Computed values

compound  case  functional  remark  result
(101)-oriented alpha-cristobalite SiO2 with a silanol number of 4.9 OH/nm2 (all single silanols)  reaction Ge-O-H* + SiH3(NiPr2) → Ge-O-SiH3* + HNiPr2 (next cycle's ligand exchange; following O-H* + GeCl4 → O-GeCl3* + HCl and then O-GeCl3* + H2O → O-GeCl2(OH)* + HCl and then O-GeCl2(OH)* + H2O → O-GeCl(OH)2* + HCl and then O-GeCl(OH)2* + H2O → O-Ge(OH)3* + HCl; the grafted Ge is bonded to one O of the surface), calculated in a cell of 1.63 square nanometers  HSE06-D3(BJ)//r²SCAN+rVV10 with a ωB97M-V cluster correction  r2SCAN+rVV10 missed its lab check on barriers; a higher saddle may lie on the way; the saddle covers only a later part of the step  Ea as the largest rise from a minimum to a saddle point 0.30 eV; TS energy relative to isolated reactants -0.64 eV; overall kinetic barrier (largest E_later − E_earlier over all pairs of states, counting desorption) 0.68 eV
(2×1)-reconstructed Ge(100) carrying one Br on every dimer atom  etch step (*Ge)2(*GeBr)GeBr + Br(g) → Ge-Br-Ge, with the radical bridging the two atoms whose bond has parted (Br• breaking the Ge-Ge dimer bond), simulation cell with a 1.28 nm² cross-section parallel to the surface  RPBE//r²SCAN+rVV10  r2SCAN+rVV10 missed its lab check on barriers; a barrierless path may exist; semilocal DFT tends to lower or remove radicals' barriers; the saddle may be that of another motion  forward activation energy, relative to the initial state (IS) 0.51 eV; reverse activation barrier relative to an intermediate 0.47 eV; overall barrier height, max(Ej − Ei) for state j after state i 0.51 eV
β-Si3N4(0001) functionalized with 6.0 NH2 and 6.0 NH per square nanometer  reaction N-SiH(NMe2)2* + NH2 → N-SiH(NMe2)(NMeCH2)* + NH3 (hydrogen abstraction by a radical; following N-H* + SiH(NMe2)3 → N-SiH(NMe2)2* + HNMe2; the grafted Si is bonded to one NH of the surface), calculated in a cell of 1.50 square nanometers  r²SCAN+rVV10  not checked against measurements; a lower path may exist  activation energy Ea measured from the adsorbed state 0.00 eV; TS energy relative to isolated reactants -0.14 eV; transition-state energy relative to the adsorbed products 0.80 eV; overall kinetic barrier (largest E_later − E_earlier over all pairs of states, counting desorption) 0.20 eV